When triclinic Ag4O3S3 (P1) is calculated with PBEsol, the average volume per atom is 16.2 Å^3/atom.